DFT results

When an unsupported 8-cation-layer Hf$_{0.5}$Zr$_{0.5}$O$_{2}$ (011) slab cleaved from the monoclinic P21/c phase (layered Hf/Zr ordering, 5 adsorbed H$_{2}$O per face, 38 Å² surface cell) is calculated with r²SCAN+rVV10 (remark: the same calculation in HSE06 missed its lab check; some molecules are loosely bound and turn easily; sensitive to the arrangement of H; the k-mesh can miss a band edge), the E$_{vac}$ − E$_{VBM}$(bulk) averaged over both surfaces is 5.81 eV.
When a Zn atom (bonded to 4 O; 3.63 Å from the defect) at interstitial H (charge -1; as a hydroxyl; nearest metals Ga at 2.5 Å, Zn at 2.8 Å, In at 2.9 Å, Ga at 3.0 Å and Zn at 3.3 Å) in a-In–Ga–Zn–O with cation ratio In:Ga:Zn = 1:1:2 is calculated with DFT (r2SCAN) (remark: not checked against measurements; a learned potential made the glass; metals trap two of the electrons, and in HSE06 such forms are almost never as stable as charge +1; includes a lasting rearrangement of the glass; without the cell's charged background, about 0.2 eV higher per unit of positive charge; with the core hole its sign may differ), the Zn 1s BE shift (initial state only) vs. mean Zn BE of the defect-free film is 0.13 eV and the Zn 1s binding energy shift in the initial-state approximation, relative to the same atom without the defect is 0.17 eV.
We ran transition-state theory on HSE06-D3(BJ)//r²SCAN+rVV10 on the reaction O-H* + Mo(NtBu)2(NMe2)2 → O-Mo(NtBu)2(NMe2)* + HNMe2 (Mo(NtBu)2(NMe2)2 = bis(tert-butylimido)bis(dimethylamido)molybdenum) at a full inhibitor layer of butylphosphonic acid (bound by BuPO3H2 + OH* → PC4H10O3* + H2O; 5.4 per nm²), less one molecule per cell, on OH-terminated amorphous Al$_{2}$O$_{3}$ (7.2 OH nm⁻²) (1.11 nm² supercell, gas pressure 10 Pa) (remark: not checked against measurements; crowded by its periodic images; from a constrained structure, not a true saddle; one patch of a glass that a learned potential made; the reference layer relaxed to a lower form; the slab has a lower form; with estimated vibrations) and found that its log10 of the first-order rate constant for reaction of the adsorbed species, in s⁻¹, at 250 °C is -74.6.
We ran ωB97X-D3(BJ) on gaseous Ta(vinyl)Cl4⁻ (doublet, anion of: tetrachloro(vinyl)tantalum) and found that its zero-point vibrational energy is 1.251 eV.
We ran r²SCAN-D4/SMD//B3LYP-D4 on Si–O bond cleavage in Si(OH)$_{3}$-OAs(OH)$_{2}$ (a cluster model of As-doped oxide) by HF$_{2}$⁻ in aqueous solution (associative attack at 1 molar etchant, with 3 more water molecules included explicitly) (remark: this method missed its lab check; the change with temperature is unreliable) and found that its log10 of the Eyring rate constant per bond (s⁻¹) at 80 °C and 1 M etchant is 5.4.
When the RhBr + Br⁻ channel of DEA to gaseous RhBr$_{2}$ is calculated with CCSD(T)//ωB97X-D3(BJ) (remark: not checked against measurements), the thermodynamic threshold (T = 0 K) is -0.69 eV.
We ran ωB97M-V/C-PCM//B3LYP-D4 on the aqueous cleavage of the Ge-H bond of GeH(GeH3)2-H (a cluster model of germanium) by HF (3 further explicit waters, etchant at 1 mol/L, direct path with no adduct) (remark: this method missed its lab check) and found that its Gibbs free energy of association of the separated reactants into the reactant complex at 25 °C is 43.6 kJ mol⁻¹, its free energy barrier measured from the isolated reactants at 25 °C for forming Ge–F and breaking Ge–H with 4 H transfers is 154.7 kJ mol⁻¹ and its Gibbs free energy of the product complex relative to the separated reactants at 25 °C is 36.4 kJ mol⁻¹.
We ran r²SCAN+rVV10 on wurtzite Al$_{0.67}$Sc$_{0.33}$N alloyed with Ti at 4.17% of the metal sites and C at 4.17% of the non-metal sites (stress-free, one Al$_{30}$Sc$_{16}$Ti$_{2}$C$_{2}$N$_{46}$ SQS, most favourable unconstrained ferroelectric reversal path identified in a cell of 48 f.u.) (remark: not checked against measurements) and found that its barrier height for polarization switching is 67.7 meV per formula unit.
We ran ωB97M-V//ωB97X-D3(BJ) on the gas-phase dissociative ionization e⁻ + GaMe2Cl → GaMe2 + Cl⁺ + 2 e⁻ (remark: not checked against measurements) and found that its thermodynamic threshold (T = 0 K) is 17.70 eV.
We ran RPBE//r²SCAN+rVV10 on the reaction SiHCl3(g) → SiHCl2* + Cl* (dissociative adsorption) at the two atoms of one dimer (bare Si and bare Si) on otherwise hydrogen-covered Si$_{0.25}$Ge$_{0.75}$(001)-(2×1) surface (slab model with a 2.51 nm² lateral cell) (remark: r2SCAN+rVV10 missed its lab check on barriers; one random arrangement of the alloy) and found that its activation barrier relative to the adsorbed state is 0.19 eV, its saddle-point energy relative to the separated reactants is 0.46 eV, its reverse activation energy is 1.95 eV and its ΔE‡_overall, largest rise from any state to a subsequent one is 0.46 eV.
We ran ωB97M-V//ωB97X-D3(BJ) on the gas-phase dissociative electron attachment e⁻ + WF5(NHtBu) → WF4(NHtBu)⁻ + F (remark: not checked against measurements) and found that its thermodynamic threshold (T = 0 K) is 2.68 eV.
We ran r²SCAN-D4//ωB97X-D3(BJ) on the gas-phase dissociative ionization e⁻ + MoCl2(OEt) → MoCl(OEt) + Cl⁺ + 2 e⁻ (remark: not checked against measurements) and found that its thermodynamic threshold (T = 0 K) is 17.32 eV.
When gaseous MoH(CO) (name: carbonylhydridomolybdenum) is calculated with r²SCAN-D4//ωB97X-D3(BJ) (remark: not checked against measurements; a ground state's spin is unsure), the adiabatic electron affinity is 1.14 eV and the anion VDE is 1.42 eV.
When the Al-B pair (Al on Cu's site and interstitial B) in Cu in Fm-3m (108-site supercell, 4.06 Å apart, sharing 1 host neighbour, B beside 6 Cu) is calculated with DFT (r2SCAN), the minimum B-Cu distance is 1.94 Å.
We ran DFT (r2SCAN) on the Al$_\text{Si}$–Li$_\text{i}$ center in low quartz (O$_{2}$Si) (charge 0, C2 symmetry, local vibrational mode: the only one, mostly of atoms other than the defect's Al, in a phonon gap) and found that its kinetic energy distribution (KED) fraction for the more strongly contributing of 2 O atoms located 1.77 Å from the defect Al is 0.32, its fraction of the mode's kinetic energy on an O atom 1.77 Å from the defect's Al (smaller fraction of 2 such atoms) is 0.32, its modal KE fraction (nearby Si, higher value of 2) is 0.14 and its fractional contribution of a nearby silicon atom to the kinetic energy of the mode (lesser of 2 such contributions) is 0.14.
When the gas-phase ion-pair formation e⁻ + isoprene → CH3CCH2⁺ + C2H3⁻ + e⁻ (parent molecule: 2-methyl-1,3-butadiene) is calculated with r²SCAN-D4//ωB97X-D3(BJ) (remark: not checked against measurements), the thermodynamic threshold (T = 0 K) is 11.52 eV.